{"formula": "Pb3Pt2S4Se", "sg": "Cm", "xc": "r2SCAN", "remark": "doubtful: it includes the strain energy of another functional's geometry", "formation energy from the elements [eV per atom]": -0.35}
{"formula": "SnTa3CGe3", "sg": "Cm, No. 8", "xc": "SevenNet-0 (machine-learned potential)", "remark": "doubtful: it relaxed to a cell whose proportions differ from the given one's by over 8%", "formation energy from the elements [eV per atom]": 0.00}
{"formula": "HfTi3S7Se", "sg": "P3m1, No. 156", "case": "pressurized to 4.5 GPa", "xc": "PBE+D3(BJ)", "DOS within ~0.4 eV of E_F [states/eV per atom]": 0.215}
{"formula": "RuRh4Al5", "sg": "P4/m", "xc": "BLYP", "DOS within ~0.2 eV of E_F [states/eV per atom]": 0.157}